triclinic Ba7LaBi2Se4 (#1), mid pair
functional: r2SCAN
shortest La–La distance: 4.085 Å